Computed values

Within r²SCAN, cubic HfMnRu2 (Fm-3m) is found to have a cell volume per atom of 15.3 Å^3/atom.

monoclinic AgHg2Br6 (C2/c) was studied in r²SCAN+rVV10, where its cell volume per atom equals 30.2 Å^3/atom.

Within r²SCAN, V5Cr4Au (P4/mmm) is found to have a cell volume per atom of 13.4 Å^3/atom.

Within r²SCAN, orthorhombic IrPtSn2 (Pmma) is found to have a cell volume per atom of 19.9 Å^3/atom.

Within r²SCAN, Fe2Pt (C2/m) is found to have a cell volume per atom of 13.4 Å^3/atom.

Within r²SCAN+U+rVV10, monoclinic V3SeCl7 (Cm) is found to have a cell volume per atom of 22.7 Å^3/atom.

Within r²SCAN+rVV10, triclinic C19H11Cl2CuN3OS2 (P-1) is found to have a cell volume per atom of 11.5 Å^3/atom.

Within r²SCAN, orthorhombic K2MgBeAs2 (Ibam) is found to have a cell volume per atom of 23.9 Å^3/atom.

tetragonal Ti5Mn4Co (P4/mmm) was studied in r²SCAN, where its cell volume per atom equals 13.4 Å^3/atom.

Within r²SCAN+rVV10, cubic SeBr2 (Fd-3m) is found to have a cell volume per atom of 70.0 Å^3/atom.

Within r²SCAN, tetragonal FePdPtZn (I-4m2) is found to have a cell volume per atom of 14.0 Å^3/atom.

monoclinic SrGaNbO5 (C2/c) was studied in r²SCAN, where its cell volume per atom equals 13.7 Å^3/atom.

Within r²SCAN+rVV10, CaIn6Te10 (C2) is found to have a cell volume per atom of 36.2 Å^3/atom.

rhombohedral Mg3ZrCo8 (R3m) was studied in r²SCAN, where its cell volume per atom equals 13.4 Å^3/atom.

NbMn2Co3 (Cmmm) was studied in r²SCAN, where its cell volume per atom equals 12.8 Å^3/atom.

tetragonal Ca2Zn3Al4Sn (P-4m2) was studied in r²SCAN, where its cell volume per atom equals 20.4 Å^3/atom.